Calculated properties

r2SCAN+U, with HSE06's ε∞ run on O11 Ti6 (P1, triclinic) finished: highest optical phonon frequency for q → 0 including the nonanalytic term = 842 cm-1, greatest of the three principal refractive indices = 2.92
r2SCAN run on Nb2 Zr3 (R-3m, rhombohedral) finished: elastic shear modulus = 24 GPa, Young's modulus E = 66 GPa
r2SCAN+rVV10 run on Cs4 In1 Pb8 Rb1 (R-3m, rhombohedral) finished: elastic shear modulus = 5 GPa, Young's modulus E = 13 GPa
r2SCAN run on NaLa2Y (R-3m) finished: volume per atom = 37 Å3/atom
r2SCAN+rVV10 run on Cs1 Ge1 Mg1 Rb1 Te4 (C2, monoclinic) finished: calculated direct gap Eg^dir = 1.63 eV
r2SCAN run on Cu1 K2 S2 Se2 V1 (Fdd2, orthorhombic) finished: volume per atom = 26 Å3/atom
derived from displacements and Berry phases for the dielectric response (r2SCAN+U) run on Cd1 O3 V1 (Pnma, orthorhombic) finished: mean polar phonon frequency = 182 cm-1
r2SCAN run on La1 O4 Pa1 (P4/mmm, tetragonal), temperature: 300 finished: c-axis κ_lat at 300 K from first-principles Boltzmann transport (r²SCAN) = 3.60 W/(m K)
r2SCAN+D4 run on hafnium silicon telluride (P4/nmm, tetragonal) finished: E_exf = 20.2 meV/Å²
r2SCAN run on kotulskite (palladium monotelluride) (P63/mmc, hexagonal), (21-30) facet finished: γ_surf = 0.5 J m⁻²
r2SCAN+rVV10 run on K2 Se2 Te1 (Cmc21, orthorhombic) finished: total magnetic moment per atom = 0.0 μB/atom
r2SCANh run on Al3 Cu1 Rb2 Te6 (C2/c, monoclinic) finished: total magnetic moment per atom = 0.0 μB/atom
r2SCAN+rVV10 run on F6 N1 O1 Sb1 (R3, rhombohedral) finished: volume per atom = 13 Å3/atom
r2SCAN+U run on corundum-type cobalt(III) oxide, temperature: 300 finished: phonon thermal conductivity κph in the direction where it is highest, from the Boltzmann equation with r2SCAN+U at 300 K = 115.58 W/(m K), orientation-averaged κph at 300 K with all elements monoisotopic (Boltzmann transport, r2SCAN with a Hubbard U correction) = 103.15 W/(m K), Γ_4ph/Γ_total of heat-carrying phonons at 300 K (r2SCAN+U, BTE) = 1.2 %, thermal-conductivity-weighted median phonon mean free path Λ50 at 300 K (Boltzmann transport, r2SCAN with Hubbard U) = 162.2 nm, κL along a at 300 K (BTE, r2SCAN+U) = 96.74 W/(m K), κ_lat,b (300 K, BTE, r²SCAN+U) = 96.74 W/(m K)
r2SCAN+rVV10 run on wurtzite gallium arsenide finished: density ρ = 5.34 g/cm³, formation energy with respect to competing phases = 12 meV/atom, cohesive energy of the solid = 3.48 eV atom⁻¹ [measured: GaAs (F-43m): density = 5.32 g/cm³ (semi-insulating), cohesive energy = 3.18 eV per atom]
phonons alone in r2SCAN, at 300 K run on Lu6 N4 Rh1 (I4/mmm, tetragonal) finished: electron λ_mfp (300 K, r2SCAN) = 16.5 nm